At the rev-vdW-DF2 level, a sheet of ZrSnS2Se2 (remark: doubtful) shows a work function φ of 6.36 eV.
At the PBEsol level, MgGeSb₂ in Pna2₁ (-0.5% isotropic strain within the (001) plane) shows a lattice parameter a of 7.567 Å, a b of 8.967 Å, a lattice parameter c of 7.315 Å, a ρ of 4.556 g/cc, an average nearest-neighbor distance of 2.670 Å and a shortest Ge nearest-neighbour distance of 2.626 Å.
According to PBE, CoSi in F4̄3m has an electronic density of states near the Fermi level (within about 0.2 eV) of 0.514 states/eV per atom and an E − E(P213) of 981.5 meV per atom.
According to SevenNet-l3i5 (machine-learned potential), Y₂AsPS₈ in I4̄m2 has a frequency of the lowest Γ-point optical mode (negative values denote imaginary frequencies) of -47.46 cm^-1.
At the r²SCAN+D3(BJ) level, CdSnCu₂O₄ in C2 (remark: doubtful: it includes the strain energy of another functional's geometry) shows an enthalpy of formation of -0.86 eV per atom.
At the LDA level, Sc₂InAlN₄ in P2/m (-0.5% isotropic strain within the (001) plane) shows a volume of 10.6 Å3/atom.
According to PET-OMAD-S (machine-learned potential), PdAu₃Sn in P3m1 (-1.5% isotropic strain within the (0001) plane) has a volume of 18.9 Å3/atom.
At the HSE06@PBE level, InGaAl₄N₆ in Cm (-3% biaxial strain in (010), no Poisson relaxation) shows a calculated minimum direct energy gap of 3.865 eV.
At the PBE+D3(BJ) level, NbMo3S8 in Imm2 (-2.4% uniaxial strain along [100], other dimensions held) shows an average nearest-neighbor distance of 2.397 Å, a shortest Nb nearest-neighbour distance of 2.422 Å and a longest Nb–neighbour distance in the first coordination sphere of 2.443 Å.
According to PBE, MnFe₂Pd₄Ni₅ in Pmm2 (-1% isotropic strain within the (001) plane) has a total magnetic moment per atom of 1.20 μB per atom.
In experiments on AgF (Fm-3m), the zone-centre TO phonon is 176 cm⁻¹ (low temperature). According to PET-OMat-S (machine-learned potential), rock salt AgF in Fm3̄m (remark: without LO-TO splitting) has a highest phonon wavenumber at q = 0 (without LO–TO splitting) of 165 cm^-1.
At the PBE level, BaAu₄Bi₂ in R3̄m (+1% isotropic strain within the (0001) plane) shows an electronic density of states near the Fermi level (within about 0.2 eV) of 0.344 states/eV per atom, an E_strained − E_unstrained of 1.119 meV per atom and an average in-plane normal stress (+ tensile, − compressive) of 0.651 GPa.